With DFT-r2SCAN, we obtain for Ni₆SnSe₂ [I4mm] a volume dependence of the magnetic moment, ∂ln m/∂ln V of 9.77 and a B of 129 GPa.
With DFT-r2SCAN, we obtain for HfNiRhPt [Pmmm] a ⟨q_Bader⟩(Hf) of 1.82 e, a ⟨q_Bader⟩(Ni) of -0.09 e, a ⟨q_Bader⟩(Rh) of -0.65 e and a ⟨q_Bader⟩(Pt) of -1.08 e.
Calculations on BaCeCl₅ [C2/c] with r2SCAN+U yield a fully spin-polarised energy range at the top of the valence band of 1.39 eV and an energy separation between the spin-up and spin-down conduction band minima of 0.87 eV.
Calculations on LaTaSe₃ [C2/m] with DFT-r2SCAN yield a bulk resistivity times mean free path along the axis where the product is largest of 171 ×10⁻¹⁶ Ω m².
With r2SCAN+rVV10, we obtain for Ba2SrCaSe4 [P2/m] a formation enthalpy of -2.35 eV per atom.
Calculations on La₂IrZn₂ [C2/m] with DFT-r2SCAN yield an optical absorption per unit volume of a small spherical particle in water between 400 and 700 nm of 19 μm²/μm³ and an optical absorption per unit volume of a small spherical particle in water between 700 and 1350 nm of 5.3 μm²/μm³.
With DFT-r2SCAN, we obtain for Rb₃AcV₂O₈ [P3̄m1] a volume per atom of 19.3 Å^3/atom.
With r2SCAN+rVV10, we obtain for LiCeIBr4 [C2/m] a formation enthalpy of -1.60 eV per atom.